Simulation summary

RPBE//r²SCAN+rVV10 predicts that the etch step (*O)SiF3 + H2O(g) → *OH + SiF3(OH)(g) (H2O breaking the last Si-O back bond; once the site has reacted with 2 HF) on amorphous SiO2 surface with 1.4 free OH/nm² (initial coordination shell of the reacting Si: 3 F at 1.56, 1.57 and 1.58 Å plus 1 O at 1.59 Å, scissile bond 1.59 Å, supercell area 1.45 nm²) (remark: not checked against measurements; one patch of a glass that a learned potential made; one site of one small amorphous model; the surface is metastable, as it has a lower form) has a reactant adsorption energy (negative if bound) of -0.13 eV, a reaction energy from separated reactants to separated products of 0.06 eV, a reaction energy from separated reactants to adsorbed products of 0.20 eV and an energy required to desorb the volatile reaction product of -0.14 eV.